Calculated properties

Q: What does r2SCAN give for interstitial hydrogen close to the interface of nitridated SiO2 on the polar faces of 4H-SiC (depth 1.9 Å in a-SiO2 from interface 1, Si-face 4H-SiC(0001)/nitrided SiO2, binds to 1 N in charge state +1 and to 1 Si in charge state -1) (remark: one site in one model; shallow levels aren't counted)?
A: The equilibrium defect charge at E_F − E_V = 0, referenced to the 4H-SiC valence band is 1 e and the defect charge state with the Fermi level at the conduction band edge of 4H-SiC is -1 e.